Calculated properties

A Zn atom (bonded to 4 O; 1.83 Å from the defect) at an O vacancy (charge +2; the missing O was bonded to 2 Ga and 1 Zn; nearest metals Zn at 1.8 Å, Ga at 2.0 Å, Ga at 2.4 Å, Ga at 3.0 Å and Zn at 3.2 Å) in amorphous ternary oxide containing gallium and zinc in a mole ratio of 1 to 1 was studied in HSE06 on r2SCAN geometries (remark: such values missed their lab check; a learned potential made the glass), where its zinc-67 quadrupolar coupling C_Q equals 34.1 MHz.
A Zn atom (bonded to 4 O at 1.94 to 2.01 Å) (the higher in coupling of 2 such) in amorphous In-Zn oxide (In:Zn = 1:2) (defect-free, quenched sample 7) was studied in LAK on r2SCAN geometries (remark: such values missed their lab check; a learned potential made the glass), where its zinc-67 quadrupolar coupling C_Q equals -15.3 MHz.
Within HSE06 on r2SCAN geometries, a Zn atom (bonded to 4 O; 3.27 Å from the defect) at interstitial H (charge -1; as H on metal; nearest metals Ga at 1.6 Å, Ga at 2.4 Å, Zn at 3.0 Å, Zn at 3.2 Å and Zn at 3.3 Å) in amorphous ternary oxide containing gallium and zinc in a mole ratio of 1 to 2 (remark: such values missed their lab check; a learned potential made the glass; usually not the lowest form at this charge; includes a lasting rearrangement of the glass; the sign means little, as η is near 1) is found to have a zinc-67 quadrupolar coupling C_Q of -18.8 MHz.
Within LAK on r2SCAN geometries, a Zn atom (bonded to 5 O at 2.00 to 2.11 Å) in amorphous ternary oxide containing gallium and zinc in a mole ratio of 1 to 5 (quenched, defect-free, sample ID 3) (remark: such values missed their lab check; a learned potential made the glass) is found to have a zinc-67 quadrupolar coupling C_Q of 11.0 MHz.
A Zn atom (bonded to 3 O; to 4 O without the defect; 3.78 Å from the defect) at an O vacancy (charge 0; the missing O was bonded to 1 In and 3 Zn; nearest metals Zn at 1.7 Å, Zn at 1.7 Å, Zn at 1.7 Å, In at 2.5 Å and In at 3.4 Å) in amorphous ternary oxide containing indium and zinc in a mole ratio of 1 to 5 was studied in HSE06 on r2SCAN geometries (remark: such values missed their lab check; a learned potential made the glass), where its zinc-67 quadrupolar coupling C_Q equals 55.7 MHz.
A Zn atom (bonded to 4 O; 3.91 Å from the defect) at an O vacancy holding one H (charge +1; as H on metal; the missing O was bonded to 1 In and 3 Zn; nearest metals In at 1.8 Å, Zn at 2.1 Å, Zn at 2.2 Å, Zn at 2.2 Å and In at 3.3 Å) in amorphous ternary oxide containing indium and zinc in a mole ratio of 1 to 3 was studied in r2SCAN (remark: such values missed their lab check; a learned potential made the glass), where its zinc-67 quadrupolar coupling C_Q equals 16.3 MHz and its EFG asymmetry parameter η equals 0.40.
Within LAK on r2SCAN geometries, a Zn atom (bonded to 4 O; 3.39 Å from the defect) at an O vacancy holding one H (charge -1; as H on metal; the missing O was bonded to 1 In and 2 Ga; nearest metals In at 1.8 Å, Ga at 1.8 Å, Ga at 2.4 Å, Zn at 2.8 Å and In at 2.9 Å) in amorphous 2:3:1 indium-gallium-zinc oxide (remark: such values missed their lab check; a learned potential made the glass; metals trap two of the electrons, and in HSE06 such forms are almost never as stable as charge +1; the sign means little, as η is near 1) is found to have a zinc-67 quadrupolar coupling C_Q of -18.8 MHz.
Within HSE06 on r2SCAN geometries, a Zn atom (bonded to 3 O and 1 H; to 4 O without the defect; 1.78 Å from the defect) at an O vacancy with one H 2.3 Å away (charge -1; as H on metal; the missing O was bonded to 1 In and 3 Zn; the metals nearest to the vacant site are In at 1.9 Å, Zn at 2.0 Å, Zn at 2.2 Å, Zn at 2.2 Å and In at 3.0 Å) in amorphous ternary oxide containing indium and zinc in a mole ratio of 1 to 1 (remark: such values missed their lab check; a learned potential made the glass; it may ionize in a larger cell; metals trap two of the electrons, and in HSE06 such forms are almost never as stable as charge +1) is found to have a zinc-67 quadrupolar coupling C_Q of 22.3 MHz.